{"formula": "GaAlWO6", "sg": "P-421m", "case": "-0.5% biaxial strain in the (001) plane", "xc": "DFT (PBE)", "(001) out-of-plane strain [%]": 0.307}